Crystal; Space group; Method; Result
As2 O8 Sr1 Ti1; P-3; r2SCAN with spin–orbit coupling; "valence spin splitting 0.00 meV; valence spin splitting coefficient α 0.00 eV Å; conduction spin splitting 0.00 meV; conduction spin splitting coefficient α 0.00 eV Å"
Rb2BaCdSb2 (rubidium barium cadmium antimonide); Pmc21; r2SCAN with spin–orbit coupling; "valence spin splitting 0.00 meV; valence spin splitting coefficient α 0.15 eV Å; conduction spin splitting 0.00 meV; conduction spin splitting coefficient α 0.07 eV Å"
K2TlTaTe4; I-4; r2SCAN with spin–orbit coupling; "valence spin splitting 98 meV; conduction spin splitting 0.00 meV; conduction spin splitting coefficient α 0.14 eV Å"
KBH4 (potassium borohydride); R-3m; r2SCAN with spin–orbit coupling; "valence spin splitting 0.00 meV; valence spin splitting coefficient α 0.00 eV Å; conduction spin splitting 0.00 meV; conduction spin splitting coefficient α 0.00 eV Å"
Ag3Bi3SnS8 (silver bismuth tin sulfide); R-3m; r2SCAN with spin–orbit coupling; "valence spin splitting 0.00 meV; valence spin splitting coefficient α 0.00 eV Å; conduction spin splitting 0.00 meV; conduction spin splitting coefficient α 0.00 eV Å"
C16H10N4O5; C2/c; r2SCAN with spin–orbit coupling; "valence spin splitting 0.00 meV; valence spin splitting coefficient α 0.00 eV Å; conduction spin splitting 0.00 meV; conduction spin splitting coefficient α 0.00 eV Å"
Ba2 N1 O3 P1; Pnma; r2SCAN with spin–orbit coupling; "valence spin splitting 0.00 meV; valence spin splitting coefficient α 0.00 eV Å; conduction spin splitting 0.00 meV; conduction spin splitting coefficient α 0.00 eV Å"
As1 F6 Li1 Sn1; P3; r2SCAN with spin–orbit coupling; "valence spin splitting 1 meV; conduction spin splitting 18 meV"